Calculated properties

According to r2SCAN+rVV10, NpBr₃·6H₂O [P2/c, monoclinic] has an electrons per atom (filled shells, H 1s) of 0.4, a band centre from the valence band top (filled shells, H 1s) of -9.40 eV, an electrons per atom (filled shells, Br 4p) of 5.5 and a band centre from the valence band top (filled shells, Br 4p) of -3.20 eV.
According to r2SCAN, Mg3IrPd2 [P4/mmm] has an elastic constant (C11) of 156 GPa, an elastic constant (C12) of 113 GPa, an elastic constant (C13) of 90.1 GPa, an elastic constant (C33) of 182 GPa, an elastic constant (C44) of 70.8 GPa and an elastic constant (C66) of 79.2 GPa.
According to r2SCAN, Ba3 O9 Ru2 Zr1 [P6₃/mmc, hexagonal] has a plasma frequency of 0.95 eV, a rms Fermi velocity of 1.33 ×10⁵ m/s, a resistivity times mean free path of 77.5 ×10⁻¹⁶ Ω m², a lowest plasma frequency of 0.61 eV, a highest plasma frequency of 1.41 eV and a resistivity times mean free path along best axis of 38.5 ×10⁻¹⁶ Ω m².
According to r2SCAN+rVV10, C₁₆H₁₁Cl₂CuN₃O₂ [P1̄, triclinic] has a volume of 11 Å³/atom.
At the HSE06 level, HgCd2O2Cl2 [C2/m] shows a calculated least direct gap of 2.97 eV, a calculated band gap with spin-orbit coupling of 2.84 eV and a calculated least direct gap with spin-orbit coupling of 2.98 eV.
According to r2SCAN, Hg2 Mg2 O6 Ru1 [C2/m, monoclinic] has a distance to the next valence band of its spin of 0.28 eV.
According to r2SCAN, F6 Os1 Rb2 [I4/mmm, tetragonal] has a net magnetic moment of 0.0 μB/atom.
According to r2SCAN, Li3 Np1 Rh2 Se6 [C2/m, monoclinic] has an electron mass (at 11° from [101]) of 0.62 m_e, an electron mass (at 14° from [10−1]) of 1.7 m_e and an electron mass (along b) of 2.0 m_e.
At the r2SCAN level, La3 Ru2 Sn7 [Cmmm, orthorhombic] shows a mean Bader basin volume (La) of 24.1 Å³, a mean Bader basin volume (Ru) of 22.9 Å³ and a mean Bader basin volume (Sn) of 27.6 Å³.
At the r2SCAN level, Na₃B₅O₉·H₂O [Pca2₁, orthorhombic] shows a calculated band gap of 5.4 eV.
At the r2SCAN+rVV10 level, Co(ClO4)2 [R-3] shows a field gradient Vzz (Co) of 9.42 ×10²¹ V/m², a field gradient's asymmetry (Co) of 0.00, a quadrupole coupling size (Co) of 95.7 MHz, a highest NQR line (Co) of 20.5 MHz, a field gradient Vzz (Cl) of -3.16 ×10²¹ V/m² and a field gradient's asymmetry (Cl) of 0.00.
According to r2SCAN, η-Zr₄Ru₂N has a bulk modulus of 186 GPa.